Computed values

monoclinic HfO2 (P2_1/c, no. 14), (N_O–Mg_Hf) defect complex by hybrid DFT (HSE06) (remark: the host may rearrange around Mg_Hf–N_O(+5); Mg_Hf–N_O(+5) may not be converged; shallow levels aren't counted) → highest stable charge 5 e
MgO (Fm-3m, no. 225), (V_O–F_O) defect complex by hybrid DFT (HSE06) (remark: shallow levels aren't counted) → highest stable charge 3 e, lowest stable charge 1 e
BN (F-43m, no. 216), (O_N–C_B) defect complex by hybrid DFT (HSE06) (remark: shallow levels aren't counted) → highest stable charge 2 e
cubic Sc2O3 (Ia-3, no. 206), (V_Sc–F_O) defect complex by hybrid DFT (HSE06) (remark: the host may rearrange around F_O–v_Sc(+2); shallow levels aren't counted) → highest stable charge 2 e